Computed values

[PBE] Ba2ZrVS6 (P-3m1), -0.75% biaxial strain in the (11-20) plane: εzz (z normal to the (11-20) plane) = 0.466 %
[PBE] MgCdZn2O4 (P3m1), +0.75% biaxial strain in the (11-20) plane: εzz (z normal to the (11-20) plane) = -0.784 %
[rVV10] TaWSSe3 (P3m1), -3.6% biaxial strain in the (11-20) plane: εzz (z normal to the (11-20) plane) = 1.919 %
[PBEsol] In2PSb (R3m), -0.8% biaxial strain in the (11-20) plane: εzz (z normal to the (11-20) plane) = 0.630 %
[PBE] Pt2Cu3 (R-3m), -1% biaxial strain in the (11-20) plane (remark: doubtful): εzz (z normal to the (11-20) plane) = 0.828 %
[PBE] SnSi2Ge3 (P3m1), -1.6% biaxial strain in the (11-20) plane: εzz (z normal to the (11-20) plane) = 1.024 %
[PBE] CdHgZn2Se4 (P3m1), +1% biaxial strain in the (11-20) plane: εzz (z normal to the (11-20) plane) = -0.932 %
[PBEsol] In2GaAlO6 (R3), +0.5% biaxial strain in the (11-20) plane: εzz (z normal to the (11-20) plane) = -0.422 %
[PBEsol] PbSi2C3 (P63mc), -1.5% biaxial strain in the (11-20) plane: εzz (z normal to the (11-20) plane) = 0.726 %
[PBE] Mg2CdZnO4 (P3m1), +3.6% biaxial strain in the (11-20) plane: εzz (z normal to the (11-20) plane) = -3.245 %
[PBE] Cr2Si (P-3m1), -1.6% biaxial strain in the (11-20) plane (remark: doubtful): εzz (z normal to the (11-20) plane) = 1.323 %
[PBE] CrMoN2 (P-3m1), -2.25% biaxial strain in the (11-20) plane (remark: doubtful): εzz (z normal to the (11-20) plane) = 1.714 %